First-principles data

r²SCAN gives the sodium silver oxide Na2AgO2 (space group Immm) a volume of 14.7 Å³ per atom. r²SCAN+U predicts that Tl3VBr5 (space group P63/mcm) has a theoretical lowest direct bandgap of 2.39 eV.